{"compound": "pristine Co(0001) compared to a-SiO₂ with a surface OH density of 4.1 per nm²", "system": "initial uptake of tricarbonyl(trimethylenemethane)ruthenium after the inhibitor 3-hexyne (100 Pa; a layer with a one-molecule gap in each cell wherever it stays), precursor pressure at the surface 10 Pa", "method": "transition-state theory on r²SCAN+rVV10 (no better than guessing on published processes)", "remark": "this method missed its lab check on sticking probabilities; first steps on ideal surfaces, not a film's selectivity; one patch of a glass that a learned potential made; the reference surface relaxed to a lower form; the slab has a lower form; this approach missed its lab check on selectivity; uptake on Co(0001) is rough", "log10 of the uptake rate on Co(0001) over that on SiO2 (150 °C)": 1.6}